DFT results

compound & space group & theory & remark & net magnetic moment μ [Bohr magnetons per atom] \\
\hline
ZrAsTe & P4/nmm & optB86b-vdW & - & 0.00 \\
Ca$_4$O$_3$ & R$\bar{3}$m & rev-vdW-DF2 & - & 0.00 \\
AuNaS & Ccc2 & GGA-PBEsol & - & 0.00 \\
thoreaulite (O$_6$SnTa$_2$) & - & HSEsol & - & 0.00 \\
Sr2Ga2O5 & Pbca & r2SCANh & - & 0.00 \\
CsScSe$_2$ & R$\bar{3}$m & r²SCAN & - & 0.00 \\
ZnSc8Hf7N16 & R-3m & r²SCAN & - & 0.00 \\
MgCd2As2 & Ibca & r²SCAN & - & 0.00 \\
K3Bi2InS6 & P-3m1 & r2SCAN+rVV10 & - & 0.00 \\
CsGeMgRbTe$_4$ & C2 & r2SCAN+rVV10 & - & 0.00 \\
AsSn & C2/m & HSE & - & 0.00 \\
wurtsalt N$_2$ZnZr & - & r2SCANh & - & 0.00 \\
O$_3$SbSr & R$\bar{3}$ & HSEsol & - & 0.00 \\
CaTaS3 & Pnma & r²SCAN & - & 0.00 \\
SnS & P213 & r2SCAN+rVV10 & - & 0.00 \\
Ag$_2$AuP$_6$Sn$_5$ & I$\bar{4}$2m & r2SCANh & - & 0.00 \\
InO$_{18}$V$_7$ & R32 & r2SCAN+U & the magnetic order is undecided & 0.08 \\
1T-ZrTe2 & P-3m1 & r²SCAN & - & 0.00 \\
BeCN$_2$ & Cmc2$_1$ & r²SCAN & - & 0.00 \\
BeNbTe & Cmcm & r2SCAN+rVV10 & - & 0.00 \\
O$_8$PdRe$_2$ & Fddd & vdW-DF3-opt2 & - & 0.00 \\
hexagonal Gd2O3 & P-3m1 & HSE & - & 0.00 \\
NbO$_3$Ra & Pm$\bar{3}$m & r²SCAN & the magnetic order is undecided & 0.03 \\
BaSr3Mn4O12 & Im-3m & r2SCAN+U & - & 0.00 \\